{"compound": "single Co adatom on the Cu(111) surface whose outermost layer is one-quarter Al", "method": "transition-state theory on PBEsol with r2SCAN+rVV10's prefactor", "remark": "not checked against measurements; the added element's arrangement is assumed", "adatom hop rate per path along the easy diffusion direction at 25 °C [s⁻¹]": 3.4e+10, "adatom hop rate per path along the easy diffusion direction at 100 °C [s⁻¹]": 8e+10}